[the relaxation of a second structure type (r2SCAN)] rock-salt gallium mononitride: theoretical zinc-blende (ZB) band gap given by the functional = 2.17 eV